DFT results

According to TASK, a sheet of Te2Se (R3m) (2 layers) has a mean electron mass of 0.13 electron masses.

According to PBEsol, Be2SnSiSbAs3 (P1) has a mean electron mass of 0.27 electron masses.

According to r2SCAN+D3(BJ), Sc2TiO5 (Cmcm) has a mean electron mass of 3.25 electron masses.

According to r²SCAN, BeCdHg2Te4 (I-4) has a mean electron mass of 0.07 electron masses.

According to PBEsol, Sr3Nb2O8 (R-3m) has a mean electron mass of 0.43 electron masses.

According to r²SCAN, MgHg2SeTe2 (Cm) has a mean electron mass of 0.05 electron masses.

At the r²SCAN level, BaSiF6 (Fm-3m) shows a mean electron mass of 0.63 electron masses.

According to PBEsol, ZnCdGaNO2 (P2_1) has a mean electron mass of 0.10 electron masses.

At the PBEsol level, Ag2HgO4 (I4_1/a) shows a mean electron mass of 2.43 electron masses.

According to HSE06, Ca2V2O7 (C2/m) has a mean electron mass of 1.87 electron masses.

According to TM, a freestanding sheet of BiSbTe3 (Pmn2_1) (1L) has a mean electron mass of 0.12 electron masses.

At the MN12-SX level, Ba2PbSrO4 (Cmmm) shows a mean electron mass of 0.60 electron masses.

At the GLLB-SC level, Mg6STe4Se (C2) (remark: doubtful) shows a mean electron mass of 0.29 electron masses.

According to MS0, Cs3TaS2Se2 (Fmm2) has a mean electron mass of 1.02 electron masses.

At the rSCAN level, SnZnSSe (R3m) shows a mean electron mass of 0.41 electron masses.

According to SG4, Ba3Sr3Ta2N6 (Pm) has a mean electron mass of 0.80 electron masses.

According to LAK, ordered MgTe0.5S0.5 (Cm) has a mean electron mass of 0.31 electron masses.

According to HSEsol, InAlGaAs2Sb (P1) has a mean electron mass of 0.08 electron masses.

At the mBEEF level, Li2TlCl3 (P-4m2) shows a mean electron mass of 1.06 electron masses.

According to r²SCAN, CuAg3Cd2I8 (C2) has a mean electron mass of 0.27 electron masses.

At the TASK level, Ba4Si3GeN8 (P-4) shows a mean electron mass of 1.00 electron masses.

At the r²SCAN level, Mn2NiO8 (P-3) shows a mean electron mass of 1.70 electron masses.

At the PBEsol level, Mg3Se2S (Pm) shows a mean electron mass of 0.21 electron masses.

At the r²SCAN level, Zr4Pt4SnGeSi2 (Pm) shows a mean electron mass of 1.05 electron masses.

According to WC, CsAsH2 (Cm) has a mean electron mass of 0.41 electron masses.

At the LDA level, In3BiSb2S6 (Cm) (remark: doubtful) shows a mean electron mass of 0.24 electron masses.

At the r²SCAN level, Cs4Co2Se3SF2 (Cm) (remark: doubtful) shows a mean electron mass of 1.16 electron masses.

According to HSE06, Zn2CdIn3P3Se3 (Cm) has a mean electron mass of 0.10 electron masses.

According to MS0, Hf2Zr3S7Se3 (Cm) (remark: doubtful) has a mean electron mass of 0.61 electron masses.

According to HSE06+D3, a sheet of Lu2CCl2 (R-3m) (2 layers) has a mean electron mass of 0.34 electron masses.

At the r2SCAN+D3(BJ) level, a freestanding sheet of W2Mo3S9Se (Cm) (1L) shows a mean electron mass of 0.41 electron masses.

According to r²SCAN, Cu2HfSe2S (P2_1/m) (remark: doubtful) has a mean electron mass of 1.11 electron masses.